Computed values

At the transition-state theory on ωB97M-V//r2SCAN+rVV10 level, the reaction [CHO2]* + MoO2Cl2 → Cl* + [CHO2]MoO2Cl* at a full inhibitor layer of HCOOH (bound by HCOOH + OH* → CHO2* + H2O; 4.5 per nm²) on OH-terminated amorphous Al2O3 (7.2 OH nm⁻²) (1.11 nm² periodic slab, gas held at 10 Pa) (remark: not checked against measurements; an unconfirmed saddle; one patch of a glass that a learned potential made; the slab has a lower form; with estimated vibrations) shows a log10 of the rate constant of the reaction from the adsorbed state in s⁻¹ (400 °C) of 1.8.

At the transition-state theory on ωB97M-V//r2SCAN+rVV10 level, the reaction O-H* + Ru(tmm)(CO)3 → O-Ru(CO)3(tmm·H)* (Ru(tmm)(CO)3 = tricarbonyl(trimethylenemethane)ruthenium) at a full inhibitor layer of (dimethylamino)trimethylsilane (bound by SiMe3(NMe2) + H* → SiC3H9* + C2H7N; 0.7 per nm²) on methylated amorphous SiO2 (a model of SiOCH), with 2.8 Si-CH3 and 1.4 OH per nm² (1.45 nm² cell, gas at 10 Pa) (remark: not checked against measurements; one patch of a glass that a learned potential made; the slab may have a lower form; with estimated vibrations) shows a log10 of the rate constant of the reaction from the adsorbed state in s⁻¹ (250 °C) of -6.0.